Calculated properties

* H/Ge(100)-(2×1) at one H per dimer atom, reaction SiH3Me → SiH2Me* + H* (SiH3Me = methylsilane), 1.28 nm² periodic slab, gas held at 10 Pa: transition-state theory on optB88-vdW//r2SCAN+rVV10 (remark: r2SCAN+rVV10 missed its lab check on sticking probabilities; the product can fall back, so it assumes a further step that takes 1 s; with estimated vibrations) log10 of the net rate per site in s⁻¹, ignoring competing reactions (150 °C) -13.9, log10 of the net rate per site in s⁻¹, ignoring competing reactions (250 °C) -10.9, log10 of the net rate per site in s⁻¹, ignoring competing reactions (350 °C) -9.7, log10 of the net rate per site in s⁻¹, ignoring competing reactions (450 °C) -9.9
* wurtzite AlN with Mg on 8.33% of the cation sites and Ti on 8.33% of the cation sites, (0001) film at -3% biaxial strain, one quasi-random Al40Mg4Ti4N48 cell, uniform polarization reversal through the layered hexagonal structure: r2SCAN+rVV10 mean travel of the anions relative to the cations 1.269 Å, effective charge of an anion over its travel -2.92 e